First-principles data

Crystal; Space group; Case; Theory; Result
ZnSO4; Cmcm, No. 63; -; HSE06 with spin-orbit coupling where it matters, over all directions; conduction-band effective mass 0.45 m₀
Ba3Ge4S; Pnma, No. 62; -; HSEsol; average volume per atom 29.6 A^3/atom
Zn24S23; Cm, No. 8; neutral Zn monovacancy (VZn); DFT (r2SCAN); change in net magnetic moment per vacancy 0.00 μ_B
maslovite (BiPtTe); -; -; DFT (r2SCAN); "modulus of rigidity (G) 38 GPa; Young's modulus 100 GPa"